First-principles data

## S2 Te1 Zn3 (space group I-4m2), -4.5% (001) biaxial strain, out-of-plane dimension fixed
PBE results
E_strain: 42.47 meV atom⁻¹
avg. in-plane stress (+ = tension): -7.256 GPa

## C8 Rb1 (space group P6/mmm), -1% (0001) biaxial strain
PET-MAD-S 1.6 (machine-learned potential) results
E_strain: 4.626 meV atom⁻¹
avg. in-plane stress (+ = tension): -5.681 GPa

## Al1 Ba1 H1 Si1 (space group P3m1), -0.8% (0001) biaxial strain
PBE results
remark: doubtful: it includes the strain energy of another functional's geometry
E_strain: 3.151 meV atom⁻¹

## Ag1 Co1 Zn2 (space group P4/mmm), -0.5% (001) biaxial strain
PET-MAD-S 1.6 (machine-learned potential) results
E_strain: 0.127 meV atom⁻¹
avg. in-plane stress (+ = tension): -0.310 GPa

## zinc-blende InSb (space group F-43m), +2% uniaxial strain along [001]
PBE+D3(BJ) results
E_strain: 1.518 meV atom⁻¹
uniaxial normal stress (compression negative): 0.731 GPa

## Cr1 Mn1 O4 (space group P21/m), under uniaxial strain of +0.8% in the [001] direction
MACE-MPA-0 (machine-learned potential) results
E_strain: 0.330 meV atom⁻¹
uniaxial normal stress (compression negative): 1.192 GPa

## Ag2 Cu3 Ni1 Sn2 (space group Amm2), +2% (001) biaxial strain
PBEsol results
remark: doubtful
E_strain: 5.151 meV atom⁻¹

## theta-Al2O3 (space group C2/m), under uniaxial strain of +1% in the [010] direction, other dimensions fixed
PBEsol results
E_strain: 1.087 meV atom⁻¹
uniaxial normal stress (compression negative): 3.651 GPa

## Co1 Ir1 Ni1 (space group P3m1), under +4.5% shear between [0001] and [11-20]
PET-OMat-S (machine-learned potential) results
E_strain: 7.704 meV atom⁻¹
τ: 4.402 GPa

## Cd1 Ge1 N2 (space group P3m1), +3% (10-10) biaxial strain
PBEsol+D3(BJ) results
remark: doubtful: it includes the strain energy of another functional's geometry
E_strain: 26.25 meV atom⁻¹

## Hf1 Li2 O6 W1 (space group C2), under uniaxial strain of +1.6% in the [001] direction, other dimensions fixed
PBE results
E_strain: 0.727 meV atom⁻¹
uniaxial normal stress (compression negative): 1.564 GPa

## O4 Si1 Sn1 (space group Cmmm), -3% (001) biaxial strain, out-of-plane dimension fixed
rigid-ion Morse (force field) results
E_strain: 37.84 meV atom⁻¹
avg. in-plane stress (+ = tension): -21.51 GPa

## Cl1 Cu3 S3 Te1 (space group R3m), +1.6% (0001) biaxial strain, out-of-plane dimension fixed
SevenNet-0 (machine-learned potential) results
E_strain: 1.575 meV atom⁻¹
avg. in-plane stress (+ = tension): 0.891 GPa

## pyrochlore La2Ti2O7 (space group Fd-3m), under uniaxial strain of +1.5% in the [110] direction
LDA results
E_strain: 2.238 meV atom⁻¹
uniaxial normal stress (compression negative): 3.794 GPa

## TiW3 (space group C2/m), +2% uniaxial strain along [010]
PET-OMat-S (machine-learned potential) results
E_strain: 4.150 meV atom⁻¹
uniaxial normal stress (compression negative): 4.171 GPa

## InScO3 (space group P63/mmc), +1.5% biaxial strain in the (0001) plane
PBEsol results
E_strain: 5.888 meV atom⁻¹
avg. in-plane stress (+ = tension): 5.120 GPa

## Al2 As1 P1 (space group P3m1), +1.5% (0001) biaxial strain, out-of-plane dimension fixed
r2SCAN results
E_strain: 6.106 meV atom⁻¹
avg. in-plane stress (+ = tension): 2.913 GPa

## Al3 As4 Ga1 (space group Pm), under +1.5% shear between [001] and [100]
GFN1-xTB (tight binding) results
E_strain: 0.356 meV atom⁻¹
τ: 0.344 GPa

## ScSbSeTe2 (space group R3m), -2% biaxial strain in the (0001) plane
PBE+D3(BJ) results
E_strain: 6.286 meV atom⁻¹
avg. in-plane stress (+ = tension): -1.838 GPa

## rutile PbO2, under uniaxial strain of +1.6% in the [110] direction
SCAN results
E_strain: 2.328 meV atom⁻¹
uniaxial normal stress (compression negative): 3.466 GPa

## Cd3HgTe4 (space group Pm), -1.5% uniaxial strain along [010]
SevenNet-0 (machine-learned potential) results
E_strain: 0.711 meV atom⁻¹
uniaxial normal stress (compression negative): -0.413 GPa

## F1 Li2 (space group P-3m1), under uniaxial strain of +0.8% in the [11-20] direction
PET-OMAD-S (machine-learned potential) results
E_strain: 0.168 meV atom⁻¹
uniaxial normal stress (compression negative): 0.617 GPa

## W (space group Im-3m), +2% (001) biaxial strain, out-of-plane dimension fixed
PBE results
remark: doubtful
E_strain: 27.01 meV atom⁻¹

## Al8 As1 P7 (space group Cm), +2% (010) biaxial strain
PBEsol results
E_strain: 8.500 meV atom⁻¹
avg. in-plane stress (+ = tension): 3.174 GPa